* CuGaSTe (space group Cc), (010) surface, 12.0 Å film: BEEF-vdW conduction band minimum below the vacuum level 4.1 eV
* Zr4SO3H4Br4 (space group R3m): rMS-RPBEl electron band mass 1.79 m_e